Within r2SCAN+rVV10, an O atom (in Cl2MoO; bonded to Mo, and to 2 Co of the surface) of the adsorbed product of the step MoO2Cl2 → MoOCl2* + O* on clean Co(0001) surface (adsorption density 1.19 nm⁻²) (remark: the product may have lower forms) is found to have an oxygen–molybdenum bond length of 1.80 Å, a minimum O–Co bond distance to the substrate of 2.02 Å, a longest O–Co bond length to the surface of 2.07 Å and a vertical distance above the highest heavy atom of the adsorbate-free surface of 1.7 Å.

An O atom (bonded to Mo; one of 2 alike) of intact adsorbed MoO2Cl2 on NH<sub>2</sub>- and H-passivated Si(100)-2×1 (one of each per dimer, NH<sub>2</sub> lining one side of the row and H the other) (adsorption density 0.85 nm⁻²) was studied in r2SCAN+rVV10 (remark: at best metastable, as a reacted form is lower), where its oxygen–molybdenum bond length equals 1.71 Å and its vertical distance above the highest heavy atom of the adsorbate-free surface equals 0.4 Å.